Computed values

Within HSE06, ZnBeSi$_{2}$N$_{4}$ [No. 4] is found to have a calculated minimum vertical gap between the valence and conduction bands of 6.04 eV, a crystallographic density D$_{x}$ of 4.16 g/cc and an energy above the convex hull of competing phases of 43 meV/atom.

AgCd$_{3}$ [No. 225] was studied in r²SCAN, where its majority-minus-minority spin polarisation of the current equals 0.00 %, its smallest unscreened plasma frequency for any polarisation direction equals 8.43 eV, its free-carrier plasma frequency along the direction where it is highest equals 8.43 eV, its electron mean free path–resistivity product λρ_0 equals 12.0 10⁻¹⁶ Ω m², its resistivity–mean free path product along the most favorable axis equals 12.0 10⁻¹⁶ Ω m² and its highest ρλ among the transport axes equals 12.0 10⁻¹⁶ Ω m².

MgAl$_{2}$O$_{4}$ [No. 74] was studied in r²SCANh, where its ΔH$_{f}$ equals -3.2 eV per atom. In the lab, MgAl2O4 (spinel, Fd-3m) shows a formation enthalpy of -552.8 kcal/mol (298 K).

Within Boltzmann equation in r²SCAN+rVV10, ordered Mg$_{0.75}$Cd$_{0.25}$Po [No. 31] is found to have a relative coherence contribution to the lattice thermal conductivity at room temperature (BTE, r2SCAN) of 4.50 %, a κ$_{L}$,max/κ$_{L}$,min at room temperature (r2SCAN, BTE) of 1.32, a smallest eigenvalue of the κ$_{L}$ tensor at room temperature (r2SCAN-BTE) of 1.80 W/m·K, a r2SCAN+vdW average phonon linewidth-to-frequency ratio at room temperature of 2.2 % and an isotropic average of the lattice thermal conductivity tensor at room temperature (Boltzmann transport, r2SCAN meta-GGA) of 2.06 W/m·K.

CuBe$_{4}$O$_{5}$ [No. 115] was studied in r²SCAN+U, where its ΔH$_{f}$ equals -2.6 eV per atom.

Sc$_{2}$SeS$_{2}$ [No. 166] (temperature: 300) was studied in Boltzmann equation in r²SCAN+rVV10, where its isotropic average of the lattice thermal conductivity tensor at room temperature (Boltzmann transport, r2SCAN meta-GGA) equals 8.47 W/m·K, its κ$_{lat}$ along the lowest-conductivity axis (T = 300 K, r2SCAN+rVV10) equals 1.66 W/m·K, its κ$_{L}$,max/κ$_{L}$,min at room temperature (r2SCAN, BTE) equals 7.14, its r2SCAN+vdW average phonon linewidth-to-frequency ratio at room temperature equals 1.0 % and its relative coherence contribution to the lattice thermal conductivity at room temperature (BTE, r2SCAN) equals 0.87 %.

Within strained cells' stresses (r²SCAN+rVV10), K2InGaSn4 [P212121] is found to have a longitudinal modulus used as AMSET input of 76 GPa.

Within HSE06, Zn2AsN3 [Cmc21] is found to have a calculated VBM–CBM gap of 3.0 eV.